Relaxed structures from a DFT study of an O vacancy holding one H in amorphous In-W oxide (In:W = 5:1)

They can include metastable forms and reference structures, such as a clean host or a free molecule. Learned potentials proposed many of the starting structures, and made any amorphous part.

A periodic cell (HIn50O104W10, charge +1), relaxed in r2SCAN:
165
Lattice="13.1291 0 0 0 13.1291 0 0 0 13.1291" pbc="T T T"
O 8.053 5.903 0.104
In 9.35 8.316 0.319
In 3.589 9.571 0.371
O 3.259 1.196 0.529
O 0.327 12.078 0.485
In 9.185 11.661 0.969
O 5.335 5.104 1.139
O 12.938 5.51 1.243
W 12.751 3.751 1.256
O 5.512 9.441 1.293
O 3.178 11.397 1.341
O 12.154 1.512 1.357
In 9.949 1.756 1.397
O 10.842 3.827 1.417
In 12.235 7.529 1.442
O 5.978 1.932 1.529
O 1.465 3.253 1.476
O 8.007 0.282 1.651
O 8.001 7.958 1.847
In 7.119 6.051 1.959
O 10.716 8.744 2.101
O 2.439 8.729 2.168
O 7.971 10.471 2.253
In 3.294 0.793 2.511
In 5.448 3.619 2.631
W 6.681 9.214 2.561
O 10.54 12.108 2.628
In 12.627 12.949 2.592
O 2.276 5.901 2.693
In 1.859 10.904 2.807
O 5.111 12.833 2.821
W 6.666 0.545 2.88
O 7.545 4.285 2.935
O 1.588 13.02 3.123
O 6.068 7.468 3.173
O 0.152 7.791 3.219
O 12.953 3.612 3.301
O 9.744 2.018 3.433
O 3.634 2.635 3.404
In 1.949 3.903 3.527
W 1.975 7.485 3.458
O 12.982 10.993 3.488
In 11.017 10.129 3.569
O 6.524 1.972 3.975
O 5.942 10.061 4.01
O 4.911 4.835 4.165
O 7.552 12.669 4.184
In 11.532 2.732 4.497
In 9.73 0.083 4.573
O 11.864 0.605 4.566
In 8.223 3.233 4.621
O 3.497 7.53 4.567
O 2.088 9.747 4.582
O 8.209 8.733 4.782
In 5.438 6.698 4.965
O 9.647 11.095 5.025
O 10.354 7.006 5.13
O 1.199 6.805 5.166
In 7.494 10.8 5.195
O 10.105 4.022 5.471
O 7.654 6.136 5.461
O 11.909 9.319 5.48
In 4.518 3.398 5.632
O 2.424 4.013 5.606
In 0.515 10.595 5.642
O 8.87 1.589 5.836
In 12.422 7.312 5.826
W 8.852 7.543 5.923
In 3.699 9.423 5.862
O 4.166 1.28 6.001
O 1.662 12.56 5.995
O 4.048 11.538 6.094
O 5.444 8.442 6.248
O 12.638 2.576 6.293
O 6.55 3.3 6.311
In 13.028 0.552 6.473
O 12.188 5.29 6.502
In 2.693 6.098 6.545
O 4.746 5.517 6.687
O 12.329 11.741 6.725
W 3.304 13.05 6.766
In 10.533 10.673 6.904
W 10.63 4.678 7.168
In 6.829 5.235 7.248
O 2.712 8.089 7.213
O 9.547 8.768 7.169
O 7.198 10.568 7.184
In 1.105 3.38 7.308
In 7.735 1.904 7.516
O 9.576 12.573 7.51
O 1.9 1.39 7.598
O 8.657 4.097 7.69
O 10.062 6.287 7.687
O 7.678 7.273 7.67
O 1.289 10.194 7.665
O 0.077 7.73 7.85
O 1.537 5.218 7.975
In 6.312 8.895 8.034
O 6.771 0.332 8.369
O 3.829 12.799 8.459
O 12.526 0.47 8.604
O 11.14 3.701 8.581
W 1.451 8.56 8.638
In 7.972 11.787 8.706
O 11.092 10.454 8.866
In 10.525 0.607 9.023
In 12.931 11.338 8.962
O 6.379 4.867 9.199
In 9.237 7.845 9.176
O 3.389 9.419 9.286
O 8.898 2.048 9.483
O 5.3 2.363 9.486
In 1.231 1.068 9.632
O 0.775 3.127 9.615
O 3.574 4.437 9.636
In 8.506 4.107 9.816
O 2.207 7.211 9.8
O 1.46 12.173 9.803
O 8.294 9.798 9.858
O 6.206 11.243 9.937
O 6.07 8.255 9.95
In 5.597 0.311 10.115
In 1.613 5.177 10.084
O 0.549 9.369 10.059
In 3.291 11.243 10.101
W 5.135 3.942 10.281
O 8.768 6.112 10.315
O 9.332 12.456 10.297
In 12.05 3.494 10.583
O 12.711 5.522 10.585
In 4.071 7.934 10.652
O 10.571 8.391 10.652
In 10.256 10.548 10.808
O 11.226 1.564 10.952
O 12.11 11.643 11.173
O 3.95 12.831 11.215
H 10.289 4.212 11.305
O 5.036 5.993 11.26
W 6.769 9.983 11.282
O 6.978 4.013 11.351
In 7.051 6.453 11.426
In 12.029 7.225 11.41
In 8.981 1.05 11.508
O 6.916 0.912 11.629
O 1.194 1.116 11.793
O 5.029 9.772 11.801
O 4.59 3.275 11.985
O 2.339 10.59 12.035
O 2.224 4.738 12.139
O 7.601 8.434 12.073
In 0.277 10.338 12.152
In 12.264 0.341 12.44
O 7.457 11.1 12.433
O 12.81 3.386 12.627
In 2.328 2.741 12.663
O 3.405 7.7 12.655
In 6.55 2.559 12.807
O 13 8.427 12.829
In 2.447 12.623 12.787
O 10.012 10.199 12.869
O 8.78 2.704 13.025
In 9.704 4.746 13.007
In 3.838 5.712 13.011
O 10.136 0.159 13.085
O 10.75 6.707 13.127

A periodic cell (HIn50O104W10, charge +1), relaxed in HSE06:
165
Lattice="13.1291 0 0 0 13.1291 0 0 0 13.1291" pbc="T T T"
O 10.724 6.732 0.003
O 8.042 5.82 0.137
In 9.356 8.359 0.342
In 3.584 9.542 0.353
O 3.23 1.188 0.529
O 0.326 12.091 0.469
In 9.204 11.675 0.965
O 5.317 5.158 1.18
W 12.752 3.754 1.259
O 12.914 5.505 1.253
O 5.492 9.412 1.311
O 3.158 11.346 1.325
O 12.161 1.512 1.361
In 9.97 1.764 1.388
O 10.848 3.823 1.425
In 12.231 7.535 1.437
O 5.999 1.964 1.527
O 1.453 3.26 1.475
O 7.998 0.282 1.638
O 7.999 7.942 1.824
In 7.126 6.046 1.986
O 10.736 8.768 2.103
O 2.456 8.698 2.185
O 7.98 10.443 2.181
In 3.292 0.825 2.51
W 6.692 9.212 2.54
In 5.452 3.638 2.626
O 10.552 12.104 2.623
In 12.646 12.953 2.585
O 2.261 5.892 2.731
In 1.88 10.905 2.824
O 5.105 12.864 2.783
W 6.667 0.545 2.862
O 7.546 4.29 2.959
O 1.608 13.016 3.099
O 6.114 7.481 3.2
O 0.164 7.779 3.197
O 12.957 3.603 3.299
O 9.756 2.014 3.418
O 3.629 2.659 3.381
In 1.941 3.904 3.533
W 1.97 7.478 3.466
O 12.998 11.008 3.48
In 11.043 10.139 3.574
O 6.536 1.956 3.957
O 6.005 10.081 3.98
O 7.55 12.657 4.145
O 4.95 4.833 4.18
In 9.736 0.084 4.528
In 11.544 2.728 4.494
O 11.861 0.611 4.556
In 8.229 3.21 4.61
O 3.482 7.527 4.582
O 2.081 9.759 4.588
O 8.237 8.742 4.827
In 5.426 6.717 4.965
O 9.661 11.114 5.024
O 10.358 7.016 5.147
O 1.188 6.829 5.179
In 7.518 10.808 5.194
O 10.115 3.986 5.479
O 7.661 6.157 5.485
O 11.919 9.322 5.468
In 4.528 3.409 5.632
O 2.441 4.016 5.598
In 0.509 10.602 5.645
O 8.853 1.56 5.808
In 12.422 7.324 5.843
In 3.662 9.428 5.889
O 4.139 1.29 6.014
W 8.867 7.542 5.95
O 1.639 12.582 6.008
O 4.002 11.551 6.086
O 5.422 8.478 6.231
O 12.677 2.571 6.271
O 6.553 3.289 6.302
In 13.006 0.549 6.47
O 12.157 5.31 6.509
In 2.689 6.11 6.549
O 4.75 5.539 6.678
O 12.316 11.741 6.714
W 3.283 13.06 6.772
In 10.52 10.686 6.912
W 10.612 4.683 7.162
In 6.827 5.226 7.231
O 2.717 8.089 7.231
O 9.554 8.771 7.193
O 7.202 10.599 7.177
In 1.132 3.364 7.299
In 7.753 1.893 7.497
O 9.563 12.57 7.54
O 1.904 1.392 7.622
O 8.657 4.077 7.671
O 10.009 6.279 7.659
O 7.667 7.284 7.676
O 1.273 10.181 7.659
O 0.096 7.724 7.859
O 1.569 5.187 7.973
In 6.326 8.914 7.994
O 6.781 0.373 8.416
O 3.81 12.777 8.445
O 12.509 0.474 8.589
O 11.136 3.746 8.581
W 1.45 8.559 8.655
In 7.96 11.805 8.717
O 11.096 10.491 8.864
In 12.935 11.333 8.947
In 10.524 0.582 9.043
O 6.372 4.721 9.143
In 9.203 7.841 9.188
O 3.339 9.425 9.312
O 8.925 2.05 9.484
In 1.196 1.079 9.632
O 5.168 2.309 9.599
O 0.76 3.134 9.615
O 3.591 4.471 9.678
In 8.479 4.09 9.79
O 2.209 7.206 9.791
O 1.435 12.19 9.789
O 6.043 8.319 9.902
O 8.299 9.798 9.855
O 6.228 11.256 9.951
In 1.607 5.176 10.082
O 0.545 9.364 10.051
In 3.244 11.252 10.097
In 5.607 0.285 10.164
W 5.128 3.921 10.305
O 8.725 6.091 10.286
O 9.333 12.456 10.313
In 12.049 3.503 10.584
O 12.72 5.528 10.612
In 4.084 7.937 10.633
O 10.58 8.383 10.611
In 10.257 10.541 10.794
O 11.247 1.564 10.953
O 5.088 6.006 11.233
O 12.106 11.63 11.181
O 3.951 12.788 11.228
O 6.979 3.995 11.335
H 10.31 4.245 11.324
W 6.769 9.961 11.263
In 12.002 7.22 11.415
In 8.996 1.055 11.508
In 7.086 6.418 11.492
O 6.937 0.916 11.642
O 1.199 1.121 11.784
O 5.047 9.75 11.807
O 4.615 3.336 12.045
O 7.616 8.409 12.048
O 2.319 10.585 12.034
O 2.238 4.721 12.135
In 0.269 10.338 12.154
In 12.27 0.334 12.431
O 7.448 11.06 12.417
O 12.793 3.399 12.641
O 3.427 7.678 12.626
In 2.312 2.736 12.67
In 6.579 2.559 12.807
O 12.968 8.434 12.82
In 2.448 12.608 12.798
O 10.005 10.215 12.854
O 8.802 2.698 13.018
In 9.726 4.742 13.023
In 3.874 5.688 12.964
O 10.146 0.17 13.088

A periodic cell (HIn50O104W10, charge -1), relaxed in r2SCAN:
165
Lattice="13.1291 0 0 0 13.1291 0 0 0 13.1291" pbc="T T T"
O 8.2 5.943 0.069
In 9.364 8.288 0.256
In 3.558 9.566 0.402
O 0.288 12.154 0.528
O 3.197 1.24 0.607
In 9.216 11.644 0.996
O 5.386 5.134 1.149
O 12.976 5.571 1.244
W 12.701 3.83 1.321
O 10.838 3.885 1.335
O 5.498 9.424 1.286
O 12.109 1.527 1.421
In 9.924 1.804 1.387
O 3.142 11.38 1.39
In 12.219 7.565 1.46
O 5.958 1.927 1.555
O 1.424 3.234 1.628
O 7.973 0.249 1.677
O 8.007 7.971 1.804
In 7.22 6.024 1.914
O 10.694 8.762 2.128
O 2.582 8.708 2.31
O 7.947 10.473 2.263
W 6.681 9.186 2.539
In 3.255 0.852 2.594
In 5.45 3.639 2.634
O 10.556 12.048 2.643
In 12.595 12.918 2.6
O 2.251 5.893 2.819
W 6.645 0.535 2.908
O 7.567 4.256 2.895
In 1.899 10.912 2.923
O 5.067 12.853 2.864
O 6.122 7.431 3.171
O 0.205 7.874 3.183
O 1.568 13.027 3.197
O 12.842 3.762 3.321
O 9.725 2.015 3.431
O 3.635 2.681 3.481
In 1.857 3.874 3.641
W 1.959 7.487 3.553
In 11.059 10.08 3.631
O 13.008 10.975 3.554
O 6.529 1.969 3.994
O 5.952 10.001 4.018
O 5.028 4.845 4.202
O 7.527 12.64 4.21
In 11.526 2.704 4.503
In 9.678 0.077 4.639
O 11.772 0.574 4.596
In 8.22 3.262 4.609
O 3.476 7.481 4.736
O 2.135 9.769 4.691
O 8.265 8.65 4.843
In 5.479 6.73 4.988
O 10.442 6.955 5.045
O 9.664 11.064 5.025
O 1.104 6.837 5.248
In 7.538 10.716 5.16
O 10.102 4.063 5.412
O 7.719 6.062 5.47
In 4.525 3.428 5.646
O 2.482 4.112 5.638
O 11.938 9.225 5.561
In 0.51 10.495 5.74
O 8.797 1.617 5.831
O 0.062 2.474 5.814
W 8.96 7.42 5.935
In 3.738 9.435 5.987
O 4.172 1.293 6.057
In 12.335 7.164 6.083
O 1.693 12.553 6.15
O 4.057 11.558 6.235
O 5.493 8.46 6.32
In 13.029 0.525 6.423
O 6.538 3.322 6.35
In 2.721 6.159 6.569
O 4.782 5.568 6.716
O 12.317 11.726 6.684
O 12.257 5.015 6.76
In 10.527 10.664 6.919
W 3.319 13.096 6.891
W 10.61 4.388 7.226
O 9.605 8.73 7.155
O 7.297 10.593 7.165
In 1.088 3.417 7.308
In 6.827 5.253 7.289
O 2.668 8.136 7.298
In 7.684 1.927 7.533
O 10.139 6.263 7.527
O 9.62 12.614 7.458
O 2.011 1.465 7.745
O 11.023 2.692 7.683
O 8.661 4.103 7.721
O 7.741 7.222 7.681
O 1.17 10.163 7.814
O 1.649 5.202 8.021
O 0.068 7.633 8
In 6.514 8.906 8.056
O 6.756 0.324 8.353
O 12.558 0.44 8.547
O 3.886 12.819 8.577
In 8.018 11.836 8.692
W 1.421 8.532 8.771
In 10.545 0.822 8.892
O 11.12 10.419 8.864
In 12.897 11.408 9.001
H 10.766 4.51 9.102
In 9.439 7.707 9.091
O 6.405 4.863 9.241
O 3.258 9.441 9.412
O 8.82 2.065 9.499
O 5.351 2.362 9.513
O 0.536 3.2 9.616
In 1.134 1.15 9.671
O 3.576 4.394 9.731
O 8.277 9.806 9.826
O 1.441 12.227 9.845
In 8.547 4.113 9.877
O 2.245 7.174 9.854
O 6.048 8.284 9.937
O 6.208 11.261 9.92
In 5.597 0.3 10.128
In 1.607 5.131 10.124
O 0.454 9.222 10.22
In 3.26 11.29 10.17
O 9.395 12.497 10.222
W 5.166 3.926 10.336
O 8.794 6.125 10.329
O 12.8 5.659 10.697
In 4.089 7.947 10.681
O 10.576 8.404 10.658
In 11.853 3.713 10.765
In 10.23 10.563 10.779
O 11.223 1.607 10.921
O 12.094 11.673 11.183
O 5.061 6.019 11.279
W 6.765 9.998 11.258
O 3.992 12.818 11.318
O 6.988 4.041 11.403
In 7.08 6.466 11.436
In 12.214 7.451 11.396
In 9.003 1.027 11.487
O 6.926 0.878 11.63
O 1.184 1.112 11.82
O 5.022 9.79 11.804
O 4.646 3.274 12.03
O 7.589 8.452 12.065
O 2.311 10.633 12.091
O 2.256 4.733 12.198
In 0.245 10.44 12.247
In 12.236 0.409 12.445
O 7.47 11.108 12.408
O 12.946 3.374 12.701
In 9.857 4.798 12.659
O 3.41 7.698 12.687
In 6.59 2.524 12.826
In 2.166 2.766 12.784
In 2.461 12.656 12.844
O 10.017 10.2 12.851
O 8.763 2.645 12.994
In 3.879 5.705 13.02
O 13.1 8.542 12.958
O 10.138 0.151 13.1
O 10.86 6.823 13.072

A periodic cell (HIn50O104W10, charge -1), relaxed in HSE06:
165
Lattice="13.1291 0 0 0 13.1291 0 0 0 13.1291" pbc="T T T"
O 8.214 5.857 0.117
In 9.374 8.333 0.261
In 3.558 9.54 0.371
O 0.277 12.149 0.526
O 3.154 1.244 0.596
In 9.233 11.657 0.991
O 5.391 5.188 1.173
O 12.936 5.564 1.295
O 5.475 9.395 1.305
O 12.115 1.528 1.437
In 9.944 1.804 1.378
W 12.692 3.831 1.367
O 10.842 3.876 1.355
O 3.121 11.333 1.366
O 5.984 1.964 1.544
In 12.216 7.581 1.464
O 7.966 0.25 1.658
O 1.419 3.245 1.653
O 8.013 7.961 1.772
In 7.243 6.023 1.948
O 10.716 8.794 2.138
O 7.957 10.451 2.182
O 2.566 8.686 2.298
W 6.697 9.187 2.51
In 3.253 0.884 2.579
In 5.464 3.664 2.621
O 10.554 12.064 2.65
In 12.61 12.929 2.594
O 2.258 5.893 2.815
O 5.061 12.885 2.81
W 6.645 0.533 2.881
O 7.564 4.269 2.936
In 1.904 10.922 2.92
O 6.184 7.449 3.196
O 0.212 7.842 3.185
O 1.59 13.028 3.169
O 12.857 3.74 3.347
O 9.737 2.015 3.414
O 3.649 2.695 3.462
W 1.968 7.479 3.537
O 13.013 10.998 3.539
In 1.885 3.898 3.634
In 11.075 10.098 3.642
O 6.541 1.948 3.97
O 6.027 10.021 3.982
O 5.021 4.856 4.191
O 7.521 12.621 4.159
In 11.525 2.706 4.521
In 9.683 0.076 4.564
O 11.774 0.59 4.585
In 8.227 3.23 4.604
O 3.468 7.499 4.711
O 2.119 9.792 4.682
O 8.317 8.663 4.915
In 5.465 6.748 4.977
O 9.678 11.088 5.035
O 10.458 6.943 5.104
O 1.128 6.819 5.24
In 7.564 10.721 5.169
O 10.096 4.033 5.421
O 7.72 6.091 5.493
O 11.952 9.232 5.532
In 4.536 3.426 5.617
O 2.498 4.093 5.63
In 0.501 10.508 5.737
O 8.79 1.571 5.799
O 0.019 2.475 5.877
In 12.376 7.189 6.039
W 8.978 7.408 5.986
In 3.693 9.444 5.995
O 4.143 1.29 6.063
O 4.003 11.567 6.226
O 1.662 12.59 6.175
O 6.525 3.308 6.319
O 5.469 8.511 6.27
In 12.985 0.519 6.423
In 2.723 6.157 6.583
O 4.788 5.598 6.693
O 12.298 11.718 6.673
O 12.195 5.071 6.776
In 10.505 10.674 6.942
W 3.298 13.103 6.9
W 10.588 4.399 7.232
O 9.64 8.713 7.206
O 7.312 10.618 7.168
In 1.141 3.38 7.309
In 6.825 5.242 7.265
O 2.682 8.13 7.297
In 7.707 1.923 7.507
O 10 6.21 7.547
O 9.62 12.611 7.515
O 11.005 2.723 7.715
O 8.62 4.032 7.692
O 7.7 7.252 7.688
O 2.034 1.475 7.788
O 1.161 10.149 7.801
O 1.662 5.164 8.013
O 0.095 7.633 7.968
In 6.482 8.931 8
O 6.775 0.369 8.393
O 12.544 0.442 8.539
O 3.884 12.798 8.562
In 8.012 11.859 8.713
W 1.417 8.528 8.773
In 10.544 0.828 8.918
O 11.132 10.443 8.87
In 12.899 11.41 8.984
H 10.705 4.533 9.108
In 9.357 7.731 9.132
O 6.399 4.761 9.186
O 3.218 9.447 9.425
O 8.847 2.064 9.527
O 5.247 2.324 9.61
In 1.103 1.156 9.678
O 0.539 3.203 9.655
In 8.549 4.111 9.832
O 3.602 4.439 9.756
O 2.261 7.165 9.819
O 8.293 9.799 9.83
O 1.425 12.24 9.814
O 6.009 8.377 9.879
O 6.244 11.282 9.939
In 1.61 5.132 10.12
In 5.603 0.283 10.163
O 0.455 9.187 10.205
In 3.221 11.298 10.155
O 9.397 12.495 10.25
W 5.171 3.924 10.344
O 8.759 6.109 10.323
O 10.578 8.402 10.64
O 12.814 5.661 10.712
In 4.101 7.949 10.655
In 11.871 3.713 10.807
In 10.236 10.562 10.77
O 11.253 1.6 10.934
W 6.768 9.971 11.235
O 12.107 11.65 11.188
O 5.119 6.041 11.251
O 3.984 12.784 11.316
O 7.021 4.032 11.37
In 12.18 7.434 11.399
In 9.008 1.029 11.492
In 7.121 6.4 11.53
O 6.935 0.881 11.645
O 1.169 1.097 11.818
O 5.042 9.773 11.809
O 7.599 8.414 12.035
O 4.702 3.36 12.074
O 2.292 10.632 12.08
O 2.278 4.707 12.192
In 0.242 10.43 12.258
In 12.237 0.379 12.433
O 7.466 11.056 12.393
In 9.889 4.787 12.673
O 3.433 7.675 12.654
In 6.62 2.535 12.816
In 2.091 2.762 12.801
O 12.959 3.386 12.752
O 10.02 10.22 12.842
In 2.468 12.644 12.845
O 13.072 8.538 12.945
O 8.784 2.633 12.994
In 3.92 5.675 12.97
O 10.15 0.157 13.105
O 10.841 6.851 13.089

A periodic cell (In50O105W10), relaxed in r2SCAN:
165
Lattice="13.1291 0 0 0 13.1291 0 0 0 13.1291" pbc="T T T"
O 8.748 2.644 0.008
In 9.662 4.681 0.013
O 10.723 6.67 0.049
O 8.021 5.901 0.11
In 9.335 8.274 0.318
In 3.614 9.597 0.374
O 3.299 1.165 0.545
O 0.359 12.05 0.46
In 9.21 11.619 0.951
O 5.305 5.09 1.168
W 12.741 3.697 1.277
O 12.916 5.461 1.263
O 5.528 9.45 1.294
O 12.135 1.468 1.405
In 12.227 7.492 1.435
O 3.203 11.418 1.355
In 9.922 1.671 1.497
O 1.467 3.215 1.485
O 10.839 3.757 1.523
O 6.044 1.904 1.561
O 8.046 0.225 1.732
O 7.987 7.952 1.855
In 7.087 6.045 1.962
O 10.705 8.688 2.114
O 2.494 8.725 2.172
O 7.976 10.47 2.279
In 3.318 0.749 2.523
O 10.655 11.968 2.476
In 5.462 3.586 2.642
W 6.687 9.212 2.569
In 12.6 12.904 2.62
O 2.287 5.89 2.677
In 1.871 10.902 2.803
W 6.711 0.545 2.948
O 5.161 12.825 2.878
O 7.553 4.295 2.956
O 1.579 13.015 3.121
O 6.052 7.468 3.18
O 0.188 7.805 3.177
O 12.969 3.564 3.326
O 3.646 2.605 3.4
W 1.993 7.477 3.444
In 1.958 3.87 3.521
In 11.033 10.125 3.527
O 13.02 10.961 3.52
O 9.691 1.957 3.556
O 6.534 1.991 4.022
O 5.938 10.056 4.021
O 4.918 4.823 4.161
O 7.57 12.71 4.313
In 11.516 2.694 4.487
O 11.79 0.544 4.631
O 3.501 7.501 4.579
O 2.132 9.743 4.571
In 8.195 3.272 4.686
O 8.218 8.706 4.745
In 9.67 0.129 5.046
In 5.452 6.682 4.973
O 9.671 11.082 4.997
O 1.189 6.807 5.149
O 10.368 6.969 5.136
In 7.521 10.772 5.176
O 10.106 4.033 5.489
O 7.672 6.102 5.465
O 11.932 9.29 5.474
O 2.427 4.017 5.595
In 0.554 10.563 5.642
In 4.514 3.428 5.658
In 3.736 9.434 5.847
In 12.424 7.287 5.86
W 8.855 7.524 5.901
O 4.191 1.294 6.019
O 8.787 1.73 6.032
O 1.703 12.551 5.98
O 4.081 11.547 6.118
O 12.694 2.545 6.235
O 5.467 8.449 6.246
O 6.513 3.371 6.375
In 13.07 0.527 6.458
O 12.219 5.264 6.539
In 2.696 6.116 6.521
O 4.744 5.547 6.684
O 12.375 11.707 6.722
W 3.327 13.064 6.779
In 10.6 10.604 6.856
O 9.571 8.749 7.137
W 10.634 4.672 7.175
O 2.733 8.106 7.199
O 7.249 10.548 7.173
In 1.096 3.386 7.307
In 6.836 5.295 7.328
O 9.645 12.579 7.352
O 1.914 1.38 7.594
O 7.678 7.313 7.62
In 7.591 2.027 7.688
O 10.101 6.288 7.722
O 1.317 10.193 7.665
O 8.621 4.156 7.799
O 0.107 7.723 7.855
O 1.608 5.203 7.979
In 6.306 8.914 8.047
O 6.78 0.277 8.349
O 11.156 3.604 8.5
O 3.852 12.819 8.475
O 12.532 0.448 8.57
W 1.487 8.556 8.638
In 8.021 11.779 8.669
O 11.091 10.451 8.839
In 10.529 0.649 8.956
In 12.941 11.329 8.963
O 6.157 5.076 9.227
In 9.252 7.874 9.154
O 3.41 9.425 9.29
O 5.565 2.412 9.398
O 8.914 2.015 9.473
In 1.214 1.074 9.633
O 0.745 3.114 9.577
O 3.516 4.191 9.707
O 2.254 7.196 9.781
O 1.47 12.182 9.802
In 8.695 4.146 9.929
O 8.311 9.795 9.857
O 6.224 11.22 9.914
O 6.056 8.265 9.957
O 0.599 9.383 10.047
In 5.641 0.3 10.114
In 1.658 5.151 10.091
In 3.305 11.254 10.098
O 8.591 6.226 10.192
O 9.372 12.447 10.217
W 5.171 3.929 10.272
In 12.048 3.479 10.598
O 12.801 5.511 10.576
O 10.612 8.37 10.631
In 4.074 7.936 10.672
In 10.274 10.527 10.793
O 11.278 1.47 10.924
O 12.126 11.589 11.172
O 3.988 12.831 11.217
O 7.009 4.013 11.306
O 10.269 4.258 11.25
O 4.974 5.969 11.318
W 6.778 9.983 11.281
In 7 6.444 11.42
In 11.959 7.105 11.435
In 9.053 1.07 11.493
O 6.977 0.888 11.614
O 1.23 1.123 11.798
O 5.035 9.791 11.806
O 4.646 3.187 11.981
O 2.355 10.589 12.036
O 7.574 8.436 12.089
In 0.292 10.278 12.144
O 2.243 4.717 12.175
In 12.265 0.3 12.446
O 7.472 11.111 12.421
In 2.397 2.724 12.68
O 12.789 3.33 12.66
O 3.389 7.725 12.673
In 6.579 2.528 12.798
O 12.982 8.37 12.806
O 10 10.147 12.843
In 2.443 12.623 12.779
O 10.134 0.141 13.081
In 3.799 5.742 13.073

A periodic cell (HIn50O104W10, charge +1), relaxed in r2SCAN:
165
Lattice="13.1291 0 0 0 13.1291 0 0 0 13.1291" pbc="T T T"
O 8.192 5.941 0
In 9.367 8.204 0.243
In 3.559 9.585 0.372
O 3.225 1.25 0.502
O 0.307 12.084 0.489
In 9.186 11.575 0.989
O 5.407 5.038 1.084
O 5.458 9.398 1.316
O 3.172 11.43 1.342
W 12.654 3.715 1.411
O 10.775 3.801 1.419
O 12.885 5.464 1.371
In 12.224 7.493 1.428
O 12.057 1.5 1.483
In 9.859 1.685 1.497
O 6.091 1.945 1.533
O 1.411 3.201 1.607
O 8.048 0.228 1.729
O 7.955 7.968 1.745
In 7.199 6.008 1.86
O 10.683 8.65 2.112
O 2.404 8.755 2.161
O 7.9 10.467 2.311
In 3.273 0.791 2.484
O 10.648 11.931 2.478
In 5.462 3.605 2.641
O 2.308 5.901 2.632
W 6.648 9.156 2.562
In 12.564 12.909 2.651
In 1.86 10.929 2.822
O 5.131 12.863 2.818
W 6.685 0.57 2.919
O 7.521 4.317 2.993
O 6.11 7.382 3.147
O 1.554 13.04 3.12
O 0.157 7.745 3.237
O 3.654 2.603 3.398
O 12.895 3.589 3.394
W 1.996 7.472 3.428
In 1.982 3.898 3.548
In 11.04 10.1 3.518
O 13.015 10.973 3.55
O 9.657 1.989 3.571
O 6.5 1.998 4.02
O 5.871 9.972 4.037
O 4.806 4.821 4.139
O 7.525 12.717 4.292
O 3.536 7.549 4.496
In 11.459 2.675 4.563
O 2.139 9.766 4.594
O 11.745 0.533 4.678
In 8.157 3.275 4.716
O 8.191 8.671 4.655
In 5.446 6.635 4.94
O 9.643 11.09 4.972
In 9.603 0.136 5.063
O 1.258 6.762 5.146
O 10.357 6.955 5.058
In 7.498 10.756 5.109
O 7.656 6.087 5.481
O 11.94 9.285 5.457
O 2.401 3.986 5.619
O 10.056 4.037 5.566
In 4.511 3.424 5.665
In 12.45 7.271 5.731
In 0.556 10.546 5.67
W 8.846 7.511 5.82
In 3.804 9.41 5.773
O 4.154 1.307 6.046
O 1.681 12.533 5.997
O 8.743 1.732 6.075
O 4.087 11.546 6.107
O 12.585 2.533 6.339
O 5.473 8.362 6.261
O 6.535 3.424 6.361
In 13.038 0.511 6.5
O 12.216 5.264 6.497
In 2.699 6.096 6.585
O 4.738 5.513 6.686
In 10.587 10.648 6.822
O 12.382 11.682 6.774
W 3.311 13.041 6.766
O 9.57 8.807 6.981
O 7.21 10.552 7.12
W 10.652 4.722 7.202
O 2.731 8.118 7.19
In 1.068 3.359 7.31
In 6.85 5.318 7.375
O 9.629 12.569 7.361
O 1.834 1.366 7.614
O 7.76 7.337 7.628
In 7.542 2.081 7.74
O 10.14 6.364 7.671
O 0.125 7.666 7.78
O 1.241 10.161 7.76
O 8.628 4.21 7.932
O 1.554 5.168 7.992
In 6.345 8.892 8.027
O 6.748 0.29 8.362
O 3.808 12.815 8.47
O 12.474 0.408 8.614
O 11.154 3.744 8.62
W 1.46 8.501 8.63
In 7.976 11.779 8.633
O 11.021 10.319 8.828
In 10.495 0.658 8.97
In 9.412 8.089 8.974
In 12.864 11.272 9.002
O 5.764 2.594 9.257
O 6.251 5.345 9.32
O 3.3 9.403 9.361
O 8.915 1.978 9.492
O 3.593 4.257 9.597
In 1.139 1.049 9.652
O 0.703 3.107 9.691
O 2.254 7.129 9.756
O 8.294 9.811 9.785
O 1.408 12.144 9.804
O 6.021 8.269 9.936
O 6.194 11.215 9.909
In 8.927 4.05 10.032
In 5.614 0.346 10.106
In 1.664 5.089 10.097
O 0.441 9.139 10.119
In 3.269 11.267 10.081
W 5.232 4.032 10.217
O 8.86 6.33 10.225
O 9.35 12.43 10.207
O 12.798 5.561 10.645
In 12.004 3.566 10.736
In 4.042 7.913 10.68
O 10.566 8.328 10.674
In 10.219 10.531 10.818
H 9.534 6.624 10.867
O 11.221 1.556 10.987
O 12.082 11.583 11.153
O 3.957 12.862 11.181
O 7.142 4.118 11.261
O 4.972 5.978 11.342
In 7.009 6.441 11.325
In 12.281 7.404 11.313
W 6.74 9.971 11.255
In 8.992 0.979 11.521
O 6.92 0.936 11.608
O 1.125 1.044 11.811
O 4.785 3.233 11.837
O 5.021 9.769 11.823
O 7.592 8.41 11.991
O 2.337 10.622 12.029
O 2.298 4.673 12.158
In 0.277 10.378 12.218
O 7.467 11.077 12.399
In 12.209 0.316 12.469
In 2.064 2.726 12.748
O 3.357 7.698 12.684
In 6.621 2.63 12.772
O 12.888 3.33 12.757
In 9.821 4.667 12.806
In 2.458 12.648 12.773
O 13.097 8.473 12.916
O 9.989 10.126 12.855
O 8.784 2.633 13.048
O 10.864 6.71 13.001
O 10.111 0.102 13.098
In 3.82 5.72 13.091
